Computed values

crystal & space group & system & theory & remark & result & measured \\
\hline
CuYMgP$_{2}$(11$\bar{2}$0) surface & P3m1 & film thickness 4.0 Å & r2SCAN+D3(BJ) & - & CBM depth below vacuum 2.73 eV & - \\
Ta$_{4}$HfSb$_{4}$ & I4/m & - & DFT (LDA) & doubtful: it includes the strain energy of another functional's geometry & excess enthalpy over a mechanical mixture of I4/m Hf$_{5}$Sb$_{4}$ and I4/m Ta$_{5}$Sb$_{4}$ 43.38 meV atom⁻¹ & - \\
GaPdBa & - & (110) slab, ~10 Å thick, indexed on the ordered crystal's axes, outermost Ba replaced by La & DFT-PBEsol & - & mean density of states in a window of roughly ±0.2 eV centred on E$_{F}$ 0.678 states/eV per atom & - \\
InGaN2 & - & (100) film, about 8 Å thick ({11-20} on the underlying hexagonal axes), with Sc for the outermost In & DFT (r2SCAN) & - & calculated minimum vertical band gap 1.643 eV & - \\
Al$_{5}$Co$_{2}$Ta & I4/mmm & - & PET-OMat-S (machine-learned potential) & - & incompressibility 141 GPa & - \\
HgAl2Po4 & I-4 & neutral Al vacancy (site 1 of 2), 35-atom cell & DFT (r2SCAN) & - & average displacement of first-nearest-neighbor atoms away from the defect site -0.329 Å; greatest distance moved by any host atom 0.354 Å & - \\
Sn$_{5}$Ge$_{2}$Si$_{9}$ & P1 & neutral antisite silicon on the germanium sublattice (next to 1 Ge, 1 Si and 2 Sn), 32-atom simulation cell, with respect to the elemental phases & hybrid DFT (HSE06) & doubtful: it includes the strain energy of another functional's geometry & defect formation enthalpy ΔH$_{f}$ 0.05 eV & - \\
Sc$_{2}$YS$_{3}$(11$\bar{2}$0) surface & P$\bar{3}$m1 & film thickness 7.4 Å & DFT (LDA) & - & mean density of states in a window of roughly ±0.2 eV centred on E$_{F}$ 0.590 states/eV per atom & - \\
Pd$_{3}$MgP & P2$_{1}$/m & - & r2SCAN+rVV10 & - & calculated bandgap energy 0.00 eV & - \\
Cu$_{4}$Ni$_{3}$Hf$_{2}$(0 0 1) surface & C2/m & film thickness 18.1 Å & SG4 & doubtful: it includes the strain energy of another functional's geometry & surface energy γ 1.91 J m⁻² & - \\
delafossite AgInO2 & R-3m & Ca substituting for In, 1 in 7 & TM & doubtful: it includes the strain energy of another functional's geometry & ΔE$_{sub}$ -1.47 eV & - \\
HfN & P6$_{3}$/mmc & - & MS-B86bl & doubtful: it includes the strain energy of another functional's geometry & formation energy from the elements -1.62 eV/atom & HfN (Fm-3m): formation enthalpy = -368.84 kJ/mol (298 K) \\
RbLaS2 & R-3m & (11-20) surface, 4.3 Å film & WC & - & ionisation energy 4.34 eV & - \\
Rb2PdF5 & P4/mmm & O substituting for F (6-fold site), 1 in 20 & SevenNet-l3i5 (machine-learned potential) & - & ΔE$_{sub}$ 1.89 eV & - \\
Pt$_{4}$Ta & C2/m & neutral interstitial nitrogen atom, supercell size: 30 atoms, chemical potential limit: Pt-rich & SevenNet-0 (machine-learned potential) & - & defect formation enthalpy ΔH$_{f}$ 1.68 eV & - \\
MoZnF$_{6}$(11$\bar{2}$0) surface & R$\bar{3}$ & film thickness 13.0 Å & hybrid DFT (HSE06) & - & total magnetic moment per atom 0.25 μB/atom & - \\
AlAs(1 1 0) surface & - & film thickness 12.1 Å & WC & - & calculated bandgap energy 0.99 eV & bulk AlAs (F-43m): band gap = 2.17 eV (indirect, approximate) \\
CuNi(0 0 1) surface & C2/m & film thickness 12.7 Å & DFT (r2SCAN) & doubtful & spin polarization around the Fermi energy -59.74 % & - \\
Rh$_{3}$MgCa$_{2}$ & - & (10$\bar{1}$0) slab, with a thickness of about 10 Å, orientation given in the ordered crystal's own axes & rev-vdW-DF2 & - & WF 3.19 eV & - \\
Na$_{6}$S$_{2}$O$_{9}$ & I4/mmm & oxygen-site nitrogen (6-fold site), 1/18 substitution & DFT-PBEsol & - & net μ$_{spin}$ per cell 1 μ_B; max. atomic spin moment m$_{s}$ 0.580 μ_B & - \\
Ni$_{4}$Ti$_{3}$ & R$\bar{3}$ & titanium-site bismuth, 1/12 substitution & hybrid DFT (HSE06) & doubtful: the cells may differ in a second way, such as a distortion that only some of them made, so their differences needn't come from the stated change & mean density of states in a window of roughly ±0.4 eV centred on E$_{F}$ 0.419 states/eV per atom & - \\
Al$_{3}$Cu$_{3}$Ni$_{2}$ & P$\bar{6}$2m & - & DFT-PBEsol & - & formation energy from the elements -0.36 eV/atom & - \\
Sn$_{5}$SiGe$_{6}$ & P1 & - & DFT (r2SCAN) & - & mean density of states in a window of roughly ±0.4 eV centred on E$_{F}$ 0.077 states/eV per atom & - \\
MgHgPbGeAs4 & C2 & - & DFT-PBEsol & - & volume per atom 27.1 A^3/atom & - \\
Al$_{7}$Co & P2/m & aluminum-site gallium (site 2 of 5), 1/28 substitution & DFT (LDA) & doubtful: it includes the strain energy of another functional's geometry & ΔE$_{sub}$ 0.04 eV & - \\
Cd$_{4}$Mg$_{2}$YLa & P4/mmm & - & DFT-PBEsol & - & formation energy from the elements -0.34 eV/atom & - \\
PbTe2 & Pnnm & (001) surface, 9.5 Å film & DFT-PBEsol & - & mean nearest-neighbour (NN) spacing 2.865 Å; geometric slab thickness excluding atomic radii 7.270 Å; shortest interatomic distance 2.753 Å & - \\
FeMnZrHf & F$\bar{4}$3m & neutral zirconium vacancy defect, supercell of 32 atoms & DFT (r2SCAN) & doubtful: the cell may not be fully relaxed & mean density of states in a window of roughly ±0.4 eV centred on E$_{F}$ 0.935 states/eV per atom; spin polarization around the Fermi energy -34.46 %; net μ$_{spin}$ per cell 25.06 μ_B; max. atomic spin moment m$_{s}$ 3.307 μ_B & - \\
PtZnLa$_{2}$O$_{6}$(0 1 0) surface & P2$_{1}$/c & film thickness 5.7 Å & DFT-PBEsol & - & WF 5.00 eV & - \\
Au2Sb & P63/mmc & (0001) surface, 8.6 Å film & DFT (r2SCAN) & - & surface energy γ 1.11 J m⁻² & - \\
MoWS$_{3}$Se & Pmc2$_{1}$ & 2D form, 3-layer slab & PET-MAD-S 1.6+D3(BJ) (machine-learned potential) & - & cleavage energy 0.50 J m⁻² & - \\
CaCuZnAl & R3m & neutral Ca-on-Al antisite, 32-atom cell & HSEsol & - & mean density of states in a window of roughly ±0.4 eV centred on E$_{F}$ 0.344 states/eV per atom & - \\